* 4H-SiC, boron–chlorine defect pair (B_C–Cl_C), 4H polytype, charge +2, on the C site with 4 Si at 1.88 to 1.90 Å and the C site with 4 Si at 1.89 Å: r²SCAN (remark: such values missed their lab check; the frozen core may make Si's shifts 10 to 20% too large) Si 2p E_B(defective) − E_B(pristine) in the initial-state picture for an atom 1.4 Å from the defect centre 0.82 eV, Si 2p core-electron binding energy shift ΔCEBE referenced to defect-free bulk (initial-state model, mean of 2 atoms at a distance of 2.5 Å from the defect centre) 0.05 eV, Si 2p core-electron binding energy shift ΔCEBE referenced to defect-free bulk (initial-state model, mean of 2 atoms at a distance of 2.7 Å from the defect centre) 1.65 eV, Si 2p E_B(defective) − E_B(pristine) in the initial-state picture for an atom 3.3 Å from the defect centre 0.08 eV, Si 2p E_B(defective) − E_B(pristine) in the initial-state picture for an atom 3.7 Å from the defect centre 1.64 eV, Si 2p E_B(defective) − E_B(pristine) in the initial-state picture for an atom 4.5 Å from the defect centre 0.44 eV
* formation of [Cu(SiH₂Cl)(acac)Cl] from [Cu(acac)] and SiH₂Cl₂ by gas-phase oxidative addition, acac: acetylacetonate: ωB97X-D3(BJ) Hirshfeld charge q_Cu in reactant 1 0.41 e, bond distance d(Si–Cl) (reactant 2, reacting bond) 2.04 angstrom, MBO of the reacting Si–Cl bond in reactant 2 1.18, Hirshfeld (stockholder) charge of silicon in the second reactant 0.35 e
* rutile SnO₂(110) bearing terminal and bridging OH at 4.7 and 4.7 nm⁻² respectively, O atom (in C2H6GaO; bonded to H and Ga; accepting an H bond from O, donating an H bond to O) of the adsorbed product of the step O-GaEt2* + H2O → O-GaEt(OH)* + C2H6 (earlier: GaEt3 binds at O-H and loses Et as C2H6), coverage 0.78 per nm²: PBEsol ΔSCF on r2SCAN+rVV10 geometries (remark: not checked against measurements; the product may have lower forms) O 1s binding energy shift relative to O bonded to 2 H in gas-phase H₂O -3.41 eV
* wurtzite GaN (space group P6₃mc, No. 186), boron–calcium defect pair (B_Ga–Ca_Ga), charge 0, Cs symmetry, local vibrational mode: the 2nd highest of 9: PBEsol at r2SCAN's lattice vibrational frequency in the harmonic approximation 920 1/cm
* Ti-doped antipolar orthorhombic Pbca HfO₂ with 6.25% of the cation sites occupied by Ti, clamped to the polar phase's (111) plane at -2% biaxial strain, in its own lowest orientation, one quasi-random Hf30Ti2O64 cell: r2SCAN+rVV10 average Bader charge of Ti 2.36 e, average Bader charge of Hf 2.73 e, average Bader charge of O -1.35 e
* c-BN, beryllium–hydrogen defect pair (Be_B–Hᵢ), charge 0: r²SCAN average Bader charge of 2 N atoms 2.7 Å from the defect center -2.19 e, Bader effective charge of an individual B atom at a distance of 2.8 Å from the defect center 2.20 e, average Bader charge of 2 B atoms 2.9 Å from the defect center 2.19 e
* monoclinic ZrO₂ (space group P2₁/c, No. 14), aluminum–vacancy defect pair (Al_Zr–V_O), charge 0, spin 1/2, on the O site with 3 Zr at a mean 2.09 Å, about C1 symmetry, nucleus: Al with 5 O at 1.84 to 2.02 Å, part of the defect, 4.39 Å from the atom with the most spin: HSE06 (remark: the isotropic part lacks core polarization) isotropic hyperfine parameter a for ²⁷Al 21.8 MHz, axial part b of the aluminum-27 hyperfine interaction (A∥ = A_iso + 2b) 1.77 MHz
* Al(CH₃)₂Cl on the (101) face of Al/Cu-terminated θ-CuAl₂: rev-vdW-DF2 (remark: this method missed its lab check on binding energies) Gibbs free energy change on adsorption (harmonic) at 200 °C and 10 Pa 0.04 eV, Gibbs free energy change on adsorption (harmonic) at 300 °C and 10 Pa 0.29 eV, Gibbs free energy change on adsorption (harmonic) at 400 °C and 10 Pa 0.55 eV
* bare cubic TaN(100), recoil ejection of N from the surface, kick 25° from the outward normal at a random open azimuth to the N atom, which has 5 N-Ta bonds to the surface and is outermost, 0.77 nm² cell at 0 K: PBEsol on r2SCAN geometries (remark: not checked against measurements) neutral N removal energy at frozen geometry 8.16 eV
* Ge(100)(2×1) with 0.5 ML OH and 0.5 ML H paired on each dimer, with OH confined to one side of the row, N atom (in C4H12NSi; bonded to 2 C and Si; accepting an H bond from O) of the adsorbed product of the step O-H* + SiH2(NEt2)2 → O-SiH2(NEt2)* + HNEt2, coverage 0.78 per nm²: r2SCAN ΔSCF on r2SCAN+rVV10 geometries (remark: not checked against measurements; the product may have lower forms) N 1s CLS relative to N bonded to 2 C and one Si in free bis(diethylamino)silane -0.27 eV, initial-state part of the N 1s shift (relative to N bonded to 2 C and Si in gaseous SiH2(NEt2)2) 0.96 eV, final-state (screening) part of the N 1s shift (relative to N bonded to 2 C and Si in gaseous SiH2(NEt2)2) -1.23 eV
* Ni(CO)₄ on Al-terminated Ni₂Al₃(10-11): r2SCAN+rVV10//rev-vdW-DF2 (remark: the same calculation in rev-vdW-DF2 missed its lab check on binding energies) Gibbs free energy change on adsorption (harmonic) at 200 °C and 10 Pa -1.01 eV, Gibbs free energy change on adsorption (harmonic) at 300 °C and 10 Pa -0.69 eV, Gibbs free energy change on adsorption (harmonic) at 400 °C and 10 Pa -0.39 eV
* solid Ba(C5Me5)2(C4H13N3) (C4H13N3 has SMILES NCCNCCN), molecular crystal, space group C2/c, 4 formula units per primitive cell, an ordered model of a disordered crystal: r2SCAN-D4//rev-vdW-DF2 (remark: the same calculation in rev-vdW-DF2 missed its lab check on differences between like compounds) ΔH_sub(298 K) 156.5 kJ/mol
* the gas-phase dissociation CrCp(NH2)⁺ → Cr(NH2) + Cp⁺: ωB97M-V//ωB97X-D3(BJ) (remark: not checked against measurements; unsure, as CCSD(T) disagrees) ΔE_diss(0 K) 5.22 eV
* antiferrodistortive SrTiO₃, cobalt replacing titanium (Co_Ti), net spin 4 μB at charge -1 and 3 μB at charge -2: HISS (remark: depends on the cell's size; may include a distortion of the host itself; such values missed their lab check) free-to-bound emission linewidth at 0 K (electron capture in charge state -1) 0.57 eV, emission FWHM at 0 K for hole capture in charge state -2 0.53 eV
* fluorinated monoclinic HfO2(-111), with 18.3 F per nm², surface Hf atom (bonded to 4 F and 4 O; 2.2 Å below the adsorbate-free surface's top heavy atom) beside intact adsorbed HNMe2, coverage 0.76 per nm²: PBEsol ΔSCF on r2SCAN+rVV10 geometries (remark: its lab check passed, but had no case like this; the surface is metastable, as it has a lower form; a bond of the surface opens; less sure for a transition metal in a compound) ΔE_B(Hf 4f7/2) relative to the substrate line 0.92 eV
* splitting of Si(GeH₃)₃-GeH₃ (model cluster for SiGe) at its Si–Ge bond by the HF₂⁻ anion together with the NH₄⁺ cation in aqueous medium, 3 further explicit waters, etchant at 1 mol/L, its parts already together, direct path with no adduct: PBE0-D3(BJ)/SMD//B3LYP-D4 (remark: this method missed its lab check) Gibbs free energy of the reactant complex relative to the separated reactants at 25 °C 24.2 kJ/mol, TS1 Gibbs energy at 25 °C referenced to the separated reactants (silicon–fluorine bond formation, silicon–germanium bond cleavage and hydrogen transfer) 120.7 kJ/mol, Gibbs free energy of the intermediate (bond cleaved, new group on the central atom) relative to the separated reactants at 25 °C 106.2 kJ/mol, G_rel of the 2nd TS (H transfer, 25 °C, reference: reactants at infinite separation) 111.5 kJ/mol, product-complex free energy at 25 °C, referenced to the free reactants 22.9 kJ/mol
* the reaction MoO2(acac)2* → MoO(acac)2* + O* on Mo(110) precovered with 5.7 CH3 per nm², 1.75 nm² cell, acac: acetylacetonate: harmonic transition-state theory on optB88-vdW//rev-vdW-DF2 (remark: the same calculation in rev-vdW-DF2 missed its lab check on clean surfaces' barriers; no saddle, and the path may rise further; may be too fast, as any rise to the separated fragments isn't counted) 200 °C forward rate constant, log10(k/s⁻¹) 9.0, 300 °C forward rate constant, log10(k/s⁻¹) 9.6, 400 °C forward rate constant, log10(k/s⁻¹) 10.1, log10 of the probability of reaction per impinging gas molecule at 300 °C, provided the layer does not block it 0.0
* Ta(NMe2)5 adsorbed on hydroxylated wurtzite ZnO(10-10), with 3.0 terminal OH, 3.0 bridging OH and 3.0 H2O per nm², coverage 0.75 per nm², intact: r2SCAN+rVV10 (remark: the gap nearly closes, so it's sensitive to the cell and method; at best metastable, as a reacted form is lower in r2SCAN+rVV10) surface distortion energy 0.54 eV, energy cost of distorting the adsorbate from its free geometry to its adsorbed geometry 0.78 eV, adsorbate-surface interaction energy E_int at the adsorbed geometry -2.41 eV, non-local dispersion part of the adsorption energy -0.94 eV
* cubic BAs (space group F-43m), As on B's site next to Si on B's site, in its lowest form at each charge: r²SCAN (remark: the pair may not be bound; not checked against measurements) (+/0) donor level above the valence band 1.07 eV, pressure derivative of the (+1/0) level position above the valence-band maximum -13 meV/GPa, pressure coefficient of the energy separation from the (+1/0) level up to the CBM 6 meV/GPa
* interstitial H near the interface of amorphous ZrO2 on amorphous Al2O3, 4.7 Å into the amorphous Al2O3 from interface 2, bonded to 1 O at charge +1, bonded to 2 Al at charge -1: HSE06 (remark: one site in one model; a metastable level; this method missed its lab check; includes rebonding) E − E_V of amorphous ZrO₂ for the vertical 0 → -1 transition 5.22 eV, lattice relaxation energy following the vertical 0 → -1 transition 2.99 eV, E − E_V of amorphous ZrO₂ for the vertical -1 → 0 transition 0.26 eV, lattice relaxation energy following the vertical -1 → 0 transition 1.96 eV, mass-weighted displacement ΔQ between charge states 0 and -1 6.6 amu^½ Å
* GaEt3 adsorbed on bare GaAs(110), coverage 0.74 per nm², reacted: split into GaC4H10 (on As) and C2H5 (on Ga), 1 Ga-C bond opened: ωB97M-V//r2SCAN+rVV10 (remark: the same calculation in r2SCAN+rVV10 missed its lab check; other products may be lower) reactive adsorption energy relative to the gas-phase molecule (negative = exothermic) -1.71 eV
* one Cs atom on free-standing monolayer 1T-HfS2 with two S vacancies, one in each face and as close as they can be, at the transition state for passing through: r2SCAN+rVV10 out-of-plane distance from the center plane of the sheet 0.04 angstrom, electrons lost by Cs according to Bader charge analysis 0.73 e, Cs magnetic moment (Hirshfeld) 0.01 μB, total magnetisation 1 μB, closest Cs–S distance 3.07 angstrom, closest Cs–Hf distance 3.20 angstrom
* hexagonal TaSi₂ (space group P6₂22, No. 180), free-standing [10-10] nanowire (d = 0.97 nm), 42 atoms per repeat, as Ta14Si28: r²SCAN (remark: partly reconstructed from the ideal cut) g(E_F), electronic density of states per atom at the Fermi level 0.477 states/(eV atom)
* gas-phase ligand exchange between TaH₃(CH₃O)₂ and AlH₃ to form TaH₄(CH₃O) and AlH₂(CH₃O): ωB97X-D3(BJ) length of the newly formed Ta–H bond in the first product 1.75 angstrom, Mayer bond order of the new Ta-H bond in the first product 0.97, Hirshfeld stockholder charge on the first product's tantalum atom 0.60 e, new Al–O bond length in the second product 1.69 angstrom, MBO(Al–O) for the new bond in the second product 1.17, q_Hirshfeld(Al) in product 2 0.56 e
* O loss from MoO₂Cl₂* to give MoOCl₂* and O* on the Si-terminated (112) facet of tetragonal-phase MoSi₂ already carrying 5.6 I adatoms per nm², 1.24 nm² cell: harmonic transition-state theory on RPBE//rev-vdW-DF2 (remark: the surface itself rearranges; the layer rearranges into a higher form than its reference, and a lower one may exist; the search may have missed a lower arrangement of the layer; may be too fast, as any rise to the separated fragments isn't counted; the reactant is unbound in this method, so this means little) 200 °C forward rate constant, log10(k/s⁻¹) 7.4, 300 °C forward rate constant, log10(k/s⁻¹) 8.4, 400 °C forward rate constant, log10(k/s⁻¹) 9.1
* bare α-quartz SiO₂(0001), closed by siloxane bridges, band of the symmetric C-H stretch of CH3 bonded to N (2 modes per cell) at the reacting site after the step SiMe3(NMe2) → SiMe3* + NMe2*, 1.4 nm² cell: PBEsol (remark: the product may have lower forms) average length of the bonds undergoing the stretching vibration 1.109 angstrom
* amorphous In-Zn-O with In:Zn = 5:1, O atom (neighbours Zn at 1.96 Å (which has 4 O), In at 2.11 Å (5 O), In at 2.19 Å (6 O), In at 2.22 Å (6 O)), defect-free, quenched sample 3: LAK ΔSCF on r2SCAN geometries (remark: not checked against measurements; a learned potential made the glass) XPS chemical shift ΔE_b of the O 1s level relative to its mean in the defect-free film 0.06 eV
* w-AlN, carbon–magnesium defect pair (C_N–Mg_Al), charge 0, spin 1, about Cs symmetry, nucleus: N with 4 Al at 1.88 to 1.90 Å, 2.97 Å from the atom with the most spin, mean of 2 alike: DD-PBE0 on HSE06 geometries (remark: the ground state is unsure) isotropic ¹⁴N hfcc 3.33 MHz, ¹⁴N anisotropic hyperfine constant b (A∥ = a + 2b) 1.84 MHz, Voronoi atomic spin population ρ 0.063 electrons
* Ir(C2H4)2Cp adsorbed on Ir(211) precovered with 1.6 (Cp) per nm², 1.82 nm² cell: rev-vdW-DF2 net Bader charge of the adsorbate -0.39 e, adsorption-induced work function change -0.25 eV, highest adsorbate normal-mode frequency (harmonic approximation) 3142 1/cm
* corundum-type Ga₂O₃, copper interstitial defect (Cuᵢ), charge +1, no free-carrier scattering, 1e20 defects/cm³, averaged over directions: r2SCAN + T-matrix and Boltzmann transport (remark: this method missed its lab check on dopants that give free carriers; the defect's scattering is probably a little low; rough, as an atom is too loosely held to be harmonic) κ_lat at room temperature with boundary scattering (L = 20 nm) 5.24 W/(m·K), κ_lat at room temperature with boundary scattering (L = 100 nm) 7.68 W/(m·K), κ_lat at room temperature with boundary scattering (L = 1000 nm) 11.1 W/(m·K)
* amorphous In-Ga-O with In:Ga = 1:5, H atom (neighbours Ga at 1.57 Å (which has 4 O); nearest O at 2.43 and 2.43 Å) at interstitial H (charge -1; as H on metal; nearest metals Ga at 1.6 Å, Ga at 2.3 Å, Ga at 2.4 Å, Ga at 2.8 Å and Ga at 3.0 Å): r²SCAN (remark: such values missed their lab check, which had only other elements; a learned potential made the glass; usually not the lowest form at this charge) ²H C_Q 0.068 MHz, electric field gradient asymmetry parameter 0.30
* the second transition state in the aqueous cleavage of the Sn-O bond of Sn(OH)3-OGa(OH)2(H2O) (a cluster model of an oxide of In, Ga, Zn or Sn, such as IGZO or ITO) by HF with H3O⁺, 3 further explicit waters, etchant at 1 mol/L, its parts already together, a path on which the metal first binds the new group; at this point: 2 H transfers: ωB97M-V/SMD//B3LYP-D4 Wiberg bond index (WBI) for the Sn-O bond to the departing group 0.19